Calculated properties

r²SCAN+rVV10 run on OH-terminated α-cristobalite SiO2(101) with 4.9 single Si-OH groups per nm², gain peak (mostly the O-H stretch of weakly hydrogen-bonded OH bonded to Si; the 2nd highest in wavenumber of 3 such) in the infrared difference spectrum (after less before, reacting groups only, field normal to the surface, 20 cm-1 line width) of the step O-MoOCl3* + H → O-MoOCl2* + HCl (earlier: MoOCl4 binds at O-H and loses Cl as HCl), cell covering 1.6 square nanometres (remark: such values missed their lab check in r2SCAN+rVV10; the product may have lower forms) finished: harmonic vibrational frequency = 3734 cm^-1